First-principles data

Crystal & Case & Functional & Remark & Enthalpy at 298 K relative to the separated reactants [kJ/mol] \\
\hline
the product complex of the gas-phase abstraction Ru(EtCp)2 + F → Ru(cyclo[C(CH2CH2)CHCHCHCH])(EtCp) + HF & doublet & PW6B95-D3(BJ)//ωB97X-D3(BJ) & not checked against measurements & -170.4 \\
pre-reactive complex for gas-phase ligand exchange between InF3 and SiCl4 to form InClF2 and SiCl3F & singlet state & PW6B95-D3(BJ)//ωB97X-D3(BJ) & not checked against measurements & -38.2 \\
product complex (PC) for NbH3Cl2 + H2 → NbH4Cl + HCl (protolysis, gas phase) & singlet state & PBE0-D3(BJ)//ωB97X-D3(BJ) & not checked against measurements & 145.6 \\
product complex of the vapor-phase ligand redistribution SnH(CH3)3 + AlH3 → SnH2(CH3)2 + AlH2(CH3) & singlet state & PBE0-D3(BJ)//ωB97X-D3(BJ) & not checked against measurements & -65.4 \\
pre-reactive complex for gas-phase ligand exchange between W(CH3)F5 and Al(CH3)3 to form W(CH3)2F4 and Al(CH3)2F & singlet state & ωB97M-V//ωB97X-D3(BJ) & not checked against measurements & -29.4 \\
entrance-channel complex of the gas-phase MoI4 + HCOOH → Mo(HCOO)I3 + HI protolysis & total spin 1 & ωB97M-V//ωB97X-D3(BJ) & not checked against measurements & -52.2 \\
reactant complex of the gas-phase abstraction Ru(acac)2(CO)2 + OH → Ru(CH3C(O)CHC(CH2)O)(acac)(CO)2 + H2O & doublet; acac: acetylacetonate & r2SCAN-D4//ωB97X-D3(BJ) & not checked against measurements & -54.0 \\
an intermediate of the gas-phase addition Mo((CH3)3CN)2Cl2 + BH3 → MoH(BH2NC(CH3)3)((CH3)3CN)Cl2 & singlet, with both the old and the new bonds & ωB97M-V//ωB97X-D3(BJ) & not checked against measurements & -123.9 \\
reactant complex of the gas-phase ligand exchange Ru(CH2CHCH2)2(cod) + AlCl3 → Ru(CH2CHCH2)(cod)Cl + Al(CH2CHCH2)Cl2 & singlet; cod: 1,5-cyclooctadiene & r2SCAN-D4//ωB97X-D3(BJ) & not checked against measurements & -67.1 \\
intermediate in the gas-phase exchange of ligands between MoCl4 and Al(C2H5)3 to give Mo(C2H5)Cl3 and Al(C2H5)2Cl & on the triplet surface, with both reactant-side and product-side bonds & PBE0-D3(BJ)//ωB97X-D3(BJ) (ωB97X-V for some structures) & not checked against measurements & -108.7 \\
entrance-channel complex of the gas-phase AlCl3 + CH3SH → Al(CH3S)Cl2 + HCl protolysis & singlet state & PBE0-D3(BJ)//ωB97X-D3(BJ) & not checked against measurements & -106.0 \\
the reactant complex of the gas-phase ligand exchange Ru(acac)2(CO)2 + Al(CH3)3 → Ru(acac)(CH3)(CO)2 + Al(acac)(CH3)2 & singlet; acac: acetylacetonate & PBE0-D3(BJ)//ωB97X-D3(BJ) & not checked against measurements & -68.2 \\
entrance-channel complex of the gas-phase Pt(NH2)F5 + NH3 → Pt(NH2)2F4 + HF protolysis & total spin 1 & PW6B95-D3(BJ)//ωB97X-D3(BJ) & not checked against measurements; strong spin-orbit coupling is left out & -118.3 \\
an intermediate of the gas-phase ligand exchange Mo(CH2CHCH2)4 + BH3 → MoH(CH2CHCH2)3 + BH2CH2CHCH2 & singlet, with both the old and the new bonds & r2SCAN-D4//ωB97X-D3(BJ) & not checked against measurements & -88.6 \\
the reactant complex of the gas-phase oxidative addition NbCp(CO)3 + SiH2Cl2 → NbH(SiHCl2)Cp(CO)3 & singlet & r2SCAN-D4//ωB97X-D3(BJ) & not checked against measurements & -61.5 \\
the reactant complex of the gas-phase ligand exchange Rh(hfac)(CO)2 + BH3 → RhH(CO)2 + BH2OC(CF3)(CHC(CF3)(O)) & singlet; hfac: hexafluoroacetylacetonate & ωB97M-V//ωB97X-D3(BJ) & not checked against measurements & -35.4 \\